crystal & symmetry & functional & remark & result \\
\hline
epsilon-cobalt monosilicide & - & HSE06 + spin-orbit coupling & - & 300 K intrinsic carrier concentration 1.1e+20 cm^-3; 600 K intrinsic carrier concentration 2.2e+20 cm^-3; 900 K intrinsic carrier concentration 4e+20 cm^-3 \\
Ba$_2$HfS$_5$Zn & No. 36 & HSE06 + spin-orbit coupling & - & 900 K intrinsic carrier concentration 8.9e+14 cm^-3 \\
Cd$_7$MgTe$_8$ & No. 216 & HSE06 + spin-orbit coupling & - & 900 K intrinsic carrier concentration 1.9e+15 cm^-3 \\
Ba₂GaSnP & P2₁/m, No. 11 & HSE06 + spin-orbit coupling & - & 300 K intrinsic carrier concentration 1.4e+17 cm^-3; 600 K intrinsic carrier concentration 4.7e+18 cm^-3; 900 K intrinsic carrier concentration 2e+19 cm^-3 \\
As$_2$Ge$_3$Te$_6$ & No. 160 & HSE06 + spin-orbit coupling & - & 300 K intrinsic carrier concentration 5e+19 cm^-3; 600 K intrinsic carrier concentration 9.4e+19 cm^-3; 900 K intrinsic carrier concentration 1.6e+20 cm^-3 \\
HfSe$_6$Zr$_2$ & No. 164 & HSE06 + spin-orbit coupling & - & 600 K intrinsic carrier concentration 3.7e+16 cm^-3; 900 K intrinsic carrier concentration 1e+18 cm^-3 \\
RhS$_4$Sb & No. 12 & r²SCAN + spin-orbit coupling & The undoped crystal's own electrons and holes change the coefficient by 10 μV/K or more up to 10¹⁸ per cm³ at 900 K, and the second set's often at heavier doping and lower temperature too. Those values hang on the gap, and on giving electrons and holes the same relaxation time. r2SCAN usually makes a gap too narrow. HSE06 gives these bands a gap of 1.69 eV & 600 K intrinsic carrier concentration 2.1e+15 cm^-3; 900 K intrinsic carrier concentration 2.6e+17 cm^-3 \\
black arsenic & - & r²SCAN + spin-orbit coupling & The undoped crystal's own electrons and holes change the coefficient by 10 μV/K or more up to 10¹⁹ per cm³ at 300 K, up to 10¹⁹ at 600 K and up to 10²⁰ at 900 K, and the second set's often at heavier doping and lower temperature too. Those values, of which some even have their sign reversed, hang on the gap, and on giving electrons and holes the same relaxation time. r2SCAN usually makes a gap too narrow. HSE06 gives these bands a gap of 0.28 eV & 300 K intrinsic carrier concentration 1.7e+18 cm^-3; 600 K intrinsic carrier concentration 8.2e+18 cm^-3; 900 K intrinsic carrier concentration 2.1e+19 cm^-3 \\
As$_4$Ga$_2$Sr$_3$ & No. 15 & HSE06 + spin-orbit coupling & - & 900 K intrinsic carrier concentration 1.5e+16 cm^-3 \\
BiCuPtS$_3$ & No. 19 & r²SCAN + spin-orbit coupling & The undoped crystal's own electrons and holes change the coefficient by 10 μV/K or more up to 10¹⁹ per cm³ at 600 K and up to 10²⁰ at 900 K, and the second set's often at heavier doping and lower temperature too. Those values, of which some even have their sign reversed, hang on the gap, and on giving electrons and holes the same relaxation time. r2SCAN usually makes a gap too narrow. HSE06 gives these bands a gap of 0.96 eV & 300 K intrinsic carrier concentration 4.4e+15 cm^-3; 600 K intrinsic carrier concentration 1.7e+18 cm^-3; 900 K intrinsic carrier concentration 2e+19 cm^-3 \\
HgO$_2$Zn & No. 166 & r²SCAN + spin-orbit coupling & The undoped crystal's own electrons and holes change the coefficient by 10 μV/K or more up to 10¹⁸ per cm³ at 900 K, and the second set's often at heavier doping and lower temperature too. Those values hang on the gap, and on giving electrons and holes the same relaxation time. r2SCAN usually makes a gap too narrow. HSE06 gives these bands a gap of 2.28 eV & 600 K intrinsic carrier concentration 2.9e+15 cm^-3; 900 K intrinsic carrier concentration 2e+17 cm^-3 \\
BiOSbSr$_4$ & No. 107 & HSE06 + spin-orbit coupling & - & 600 K intrinsic carrier concentration 3.9e+14 cm^-3; 900 K intrinsic carrier concentration 3.1e+16 cm^-3 \\